Calculations on Rb₂Ag₂SnSe₄ (space group C222) with r2SCAN yield a m_h* (harmonic average over directions) of 0.531 m_0 and a median of the optical transition energies of 5.436 eV.

With LDA, we obtain for K₂Na₂PoSe (space group P4/nmm) a m_h* (harmonic average over directions) of 0.515 m_0, an arithmetic mean of the Voigt and Reuss shear moduli of 11.47 GPa, a Hill Young's modulus E_H of 29.47 GPa, an elastic tensor component C11 of 40.76 GPa and an elastic tensor component C12 of 8.73 GPa.

Calculations on Ba₂ZnS₃ (space group Pnma) (+1.6% biaxial strain in the (001) plane, other dimensions held) with PBEsol yield a m_h* (harmonic average over directions) of 0.691 m_0, a ΔE vs. the undeformed cell of 4.334 meV atom⁻¹ and a ⟨σ_∥⟩ (tension positive) of 1.628 GPa.

Calculations on scheelite strontium tungstate (space group I4₁/a) (+1.5% shear strain between [001] and [100]) with r2SCAN yield a m_h* (harmonic average over directions) of 2.514 m_0, a ΔE vs. the undeformed cell of 0.364 meV atom⁻¹ and a shearing stress (τ) of 0.523 GPa.

With rev-vdW-DF2, we obtain for MgCu₂F₁₂ (space group P-4m2) (remark: doubtful) a m_h* (harmonic average over directions) of 2.174 m_0.

With PBEsol, we obtain for Sr₄SbNBr₂ (space group P2₁/m) a m_h* (harmonic average over directions) of 0.341 m_0.

Calculations on BaLiBi (space group P6₃/mmc) (+1.8% shear strain between [0001] and [1-100]) with r2SCAN yield a m_h* (harmonic average over directions) of 0.205 m_0, a ΔE vs. the undeformed cell of 0.832 meV atom⁻¹ and a shearing stress (τ) of 0.440 GPa.

Calculations on Zn₃In₂Se₆ (space group R3) (+2.25% uniaxial strain along [11-20], other dimensions held) with r2SCAN yield a m_h* (harmonic average over directions) of 0.379 m_0, a ΔE vs. the undeformed cell of 2.708 meV atom⁻¹ and a σ (uniaxial, tension positive) of 1.573 GPa.

With PBEsol, we obtain for Li₄CdN₂ (space group C2/m) (-2.4% biaxial strain in the (0001) plane) a m_h* (harmonic average over directions) of 1.164 m_0, a median of the optical transition energies of 3.504 eV, a ΔE vs. the undeformed cell of 6.567 meV atom⁻¹ and a ⟨σ_∥⟩ (tension positive) of -3.793 GPa.

With rev-vdW-DF2, we obtain for CSe (space group Pnma) (at 1 GPa) a m_h* (harmonic average over directions) of 1.130 m_0.

With AK13, we obtain for cadmium tin phosphide chalcopyrite (+3.6% shear strain between [110] and [001]) a m_h* (harmonic average over directions) of 0.286 m_0.

Calculations on B3 beryllium sulfide with optPBE-vdW yield a m_h* (harmonic average over directions) of 0.481 m_0.